| crystal | space group | system | functional | Ru–N nearest-neighbour bond length for charge +3 [angstrom] | off-center displacement of Ru (charge state +3) [angstrom] | Ru–N nearest-neighbour bond length for charge +2 [angstrom] | off-center displacement of Ru (charge state +2) [angstrom] | Ru–N nearest-neighbour bond length for charge +1 [angstrom] | off-center displacement of Ru (charge state +1) [angstrom] |
|---|---|---|---|---|---|---|---|---|---|
| GaAl7N8 | Cm | Ru on Ga's site, an ordered alloy | r2SCAN | 1.88 | 0.07 | 1.90 | 0.13 | 1.96 | 0.15 |